Computed values

We ran DFT-r2SCAN on the neutral Li interstitial (Li(i)) in rhombohedral Lu6RuO12 in R-3 (38-atom cell, chemical potentials of the pure elements) and found that its formation energy is -2.78 eV.
When a neutral O vacancy (site 2 of 2) in RuAgO4 in C2/c (24-atom cell, from the pure elements) is calculated with DFT-r2SCAN (remark: doubtful: it includes the strain energy of another functional's geometry), the formation energy is 1.99 eV.
We ran MS-PBEl on a neutral Hf vacancy defect (Vac(Hf)) in hexagonal Hf3RhCoCuAl3 in P-6 (27-atom cell, chemical potentials of the pure elements) (remark: doubtful: it includes the strain energy of another functional's geometry) and found that its formation energy is 3.63 eV.
When a neutral N vacancy defect (Vac(N)) (site 4 of 7) in orthorhombic Sc4In2AlN7 in Imm2 (28-atom cell, chemical potentials of the pure elements) is calculated with PET-OMAD-S (machine-learned potential), the formation energy is 2.64 eV.
We ran r2SCAN+rVV10+SOC on neutral Mg on the Si site (Mg(Si)) in monoclinic MgLaCu2Si2 in C2/m (24-atom cell, chemical potentials of the pure elements) (remark: doubtful: it includes the strain energy of another functional's geometry) and found that its formation energy is 1.47 eV.
We ran DFT-r2SCAN on neutral Pt on the Ta site (Pt(Ta)) in orthorhombic TaRuPtPd in Pmmm (32-atom cell, chemical potentials of the pure elements) and found that its formation energy is 2.85 eV.
When a neutral Hg vacancy defect (Vac(Hg)) (site 1 of 2) in trigonal Hg2ZnSe3 in P3m1 (24-atom cell, chemical potentials of the pure elements) is calculated with OFR2, the formation energy is 1.78 eV.
When a neutral Sn interstitial in Na2SnBr4 in Cmmm (28-atom cell, from the pure elements) is calculated with DFT-HSE06, the formation energy is 2.07 eV.
When a neutral Ga vacancy defect (Vac(Ga)) (next to 2 As and 2 Sb) in monoclinic Ga2Al6As5Sb3 in Cm (32-atom cell, chemical potentials of the pure elements) is calculated with DFT-PBEsol (remark: doubtful), the formation energy is 2.44 eV.
When a neutral W vacancy defect (Vac(W)) (next to 2 S and 4 Se) in monoclinic TaW3SSe7 in Cm (24-atom cell, chemical potentials of the pure elements) is calculated with rev-vdW-DF2 (remark: doubtful: it includes the strain energy of another functional's geometry), the formation energy is 4.56 eV.
When a neutral In vacancy (site 5 of 6) in In6PAs4Sb in P3m1 (36-atom cell, from the pure elements) is calculated with r2SCAN+D3(BJ)-ATM, the formation energy is 2.16 eV.
We ran DFT-PBEsol on a neutral Se vacancy defect (Vac(Se)) (next to 1 Al and 2 In) in tetragonal AgIn4AlSe8 in P-42m (28-atom cell, chemical potentials of the pure elements) and found that its formation energy is 1.95 eV.